Task: estimate the r²SCAN result for the (100) surface of Ba24CoSn7O40 (space group I-4).
Answer: E_surf 0.76 J/m2

Q: What does r2SCAN+rVV10 give for ReZn15Sn16Sb16P16 (space group P1, #1)?
A: The formation energy is -0.11 eV atom⁻¹.

Q: What does r2SCAN+rVV10 give for CsTl3Bi2 (space group Cmmm, #65)?
A: The mass per unit volume is 8.67 g/cm³, the energy of cohesion is 2.20 eV atom⁻¹ and the density of states at the Fermi energy is 0.515 per eV per atom.

Q: What does HSE06 give for SrZn(CO3)2 (space group R-3)?
A: The computed band-gap energy is 6.10 eV.

Task: estimate the the RPA on formation and cohesion (on r2SCAN's orbitals) result for TiSi2-type titanium digermanide.
Answer: RPA atomization energy per atom 4.49 eV atom⁻¹

Q: What does r²SCAN give for YZr4N4 (space group I4/m, #87)?
A: The γ (most stable face and termination, N-rich limit) is 1.46 J/m2 and the work function of the most stable termination of the lowest-energy surface in the N-rich limit is 2.73 eV.

Q: What does the study of doping limits (r2SCAN+rVV10, against HSE06's band edges) give for calcium cyanamide (CaCN2) (space group R-3m, #166)?
A: The E_CBM − E_pin for n-type doping is -0.01 eV and the E_F − E_V at the p-type doping limit is 0.83 eV.

Task: estimate the r²SCAN result for B20 iron monosilicide (remark: the magnetic order is undecided).
Answer: net magnetic moment μ 0.00 μB/atom
In experiments on FeSi (phase not stated), the saturation moment per atom is 0.1 μB (5 K, disordered alloy, per Fe atom, magnetisation measurements).

Q: What does PBEsol give for the (112) surface of ZrPdSi (space group Pnma, #62)?
A: The vacuum work function is 4.28 eV.

Task: estimate the derived from HSE06, and from the study of self-trapping (r2SCAN, with the carrier's self-interaction removed), with any spin-orbit correction result for defect chalcopyrite ZnGa2S4 (space group I-4).
Answer: computed conduction band minimum relative to the small hole polaron level, with any spin-orbit correction to E_g 2.81 eV

Q: What does r²SCAN give for the (0001) surface of Zr2In2N (space group P-3m1, #164) (remark: on (0001), next to In)?
A: The E_a(H2O* dissociation, r2SCAN) is 0.86 eV, the activation barrier E_a for dissociative adsorption of H2O(g) calculated with the r2SCAN functional is 0.52 eV, the final-state energy for H2O dissociation onto adjacent sites (r2SCAN) is -0.42 eV and the E_TS(H2O dissociation, r²SCAN) is 0.517 eV.

Task: estimate the HSE06 result for BaPbTi2O6 (space group Pmm2, #25).
Answer: computed band-gap energy 3.56 eV

Task: estimate the RPBE result for the (301) surface of Ru5Ir4 (space group I4/mmm, #139).
Answer: E_ads(N) from RPBE -0.80 eV

Task: estimate the r2SCAN+rVV10 result for Ti3Cr2Ge3 (space group P6_3/mcm, #193).
Answer: V/N 14.9 Å³ per atom

Q: What does r²SCAN give for interstitial zinc (Zn(i)) in Hf2Ti3N4 (space group P-3m1, #164)?
A: The Zn–host binding energy for a single guest atom is -2.45 eV, the intercalation voltage for one added Zn atom is -1.22 V, the V(host + one Zn atom) − V(host) is 14.5 Å3 and the M_tot(host cell + one Zn atom) − M_tot(host cell) is 0.00 Bohr magnetons.

Task: estimate the r²SCAN result for Cu8Ga7WO16 (space group P1, #1).
Answer: shear modulus G 33 GPa and Young's modulus 89 GPa

Task: estimate the r²SCAN result for Ba2Zn3F10 (space group C2/m, #12).
Answer: B_0 77 GPa

Q: What does HSE06 give for thortveitite (Sc2Si2O7) (space group C2/m)?
A: The net magnetic moment μ is 0.00 μB/atom.

Task: estimate the the study of a defect (r2SCAN, against HSE06's band edges) result for interstitial zinc (Zn(i)) in Hf2ON2 (space group P1, #1).
Answer: E_f(defect) at E_F = (E_V + E_C)/2 for the most favorable chemical potentials 2.31 eV and interstitial E_f at E_F = E_g/2 (elemental chemical potential) 2.31 eV

Q: What does r2SCANh give for Sr7Mg16CdP16 (space group Cm)?
A: The mass per unit volume is 2.92 g/cm³ and the energy relative to competing phases is 23 meV per atom.

Task: estimate the r²SCAN result for the (114) surface of Ni5InAl2 (space group I4/mmm) (no spin).
Answer: vacuum work function 4.76 eV

Task: estimate the r²SCAN result for Mg4ZrN4 (space group P-1, #2).
Answer: mass per unit volume 3.53 g/cm³, energy relative to competing phases 115 meV per atom and energy of cohesion 4.63 eV atom⁻¹

Q: What does RPBE give for the (001) surface of BaMg2GaSi (space group I4mm, #107)?
A: The E_ads of CO (RPBE) is -0.81 eV.

Q: What does r²SCAN give for MgMoN2 (space group P6_3/mmc, #194)?
A: The degree of elongation of the equilibrium particle shape is 1, the ECS flatness is 1.01, the area fraction of the dominant facet family in the Wulff shape is 37 %, the Wulff-shape surface energy Σγ_hkl A_hkl/ΣA_hkl is 2.70 J/m2, the E_form (5 nm NP) is -0.861 eV atom⁻¹ and the degree of sphericity of the equilibrium crystal habit is 0.95.